DFT results

Q: What does r2SCAN+rVV10 give for BiGeTe$_3$ [P$\bar{3}$1m, no. 162]?
A: The calculated density is 6.48 g/cc, the ΔE vs. competing phases is -28 meV atom⁻¹ and the cohesive energy is 3.01 eV/atom.

Q: What does r2SCAN+rVV10 give for the (100) surface of Ag2CdSiTe2S2 [C2]?
A: The semilocal electron affinity χ = E$_{vac}$ − E$_C$ is 3.88 eV and the VBM depth below vacuum (semi-local functional) is 4.98 eV.